First-principles data

HSE06 run on trigonal AlC2Hf2Zr3 [P3m1] finished: density of states within about 0.2 eV of the Fermi energy = 0.301 states/eV per atom
HSE06 run on trigonal Au2CaGe2Y [P-3m1] finished: density of states within about 0.2 eV of the Fermi energy = 0.440 states/eV per atom, Voigt–Reuss–Hill shear modulus = 38.84 GPa, Young's modulus E in the Hill approximation = 98.81 GPa, elastic stiffness c11 = 165.6 GPa, elastic stiffness c12 = 61.85 GPa, elastic stiffness c13 = 50.07 GPa
rMS-RPBEl run on trigonal Au2Mg6Pd [P-3m1] finished: density of states within about 0.2 eV of the Fermi energy = 0.302 states/eV per atom
LDA+SOC run on tetragonal CuPd2V [P4/mmm] finished: density of states within about 0.2 eV of the Fermi energy = 0.840 states/eV per atom, average vF = 3.569 10⁵ m/s
PBEsol run on ReNi5 [P-62m] finished: density of states within about 0.2 eV of the Fermi energy = 1.302 states/eV per atom, Voigt–Reuss–Hill shear modulus = 94.99 GPa, Young's modulus E in the Hill approximation = 254.9 GPa, elastic stiffness c11 = 434.7 GPa, elastic stiffness c12 = 211.6 GPa, elastic stiffness c13 = 166.9 GPa
r²SCAN+SOC run on TiFe2Sn [Fm-3m], on the lattice of TiRu2Sn (remark: doubtful) finished: density of states within about 0.2 eV of the Fermi energy = 1.130 states/eV per atom, maximum atom-resolved spin moment = 2.598 μB, largest absolute orbital contribution to an atom's magnetic moment = 0.101 μB
OFR2 run on tetragonal Mg2PdSc2 [I4/mmm] finished: density of states within about 0.2 eV of the Fermi energy = 0.614 states/eV per atom
rev-vdW-DF2 run on rhombohedral GeSc2Se [R-3m], in the Sc2GeS lattice finished: density of states within about 0.2 eV of the Fermi energy = 0.256 states/eV per atom, average vF = 5.049 10⁵ m/s
HSE06+D3(BJ) run on trigonal Nb2Se3Te [P3m1] finished: density of states within about 0.2 eV of the Fermi energy = 0.673 states/eV per atom
r²SCAN+D3(BJ) run on tetragonal InMg2Rh3 [P4/mmm] finished: density of states within about 0.2 eV of the Fermi energy = 0.386 states/eV per atom
LDA run on tetragonal V3W5 [P4/mmm], in the Ta3W5 lattice finished: density of states within about 0.2 eV of the Fermi energy = 0.621 states/eV per atom
LDA run on Ni3Ga2Al [P-3m1] finished: density of states within about 0.2 eV of the Fermi energy = 0.412 states/eV per atom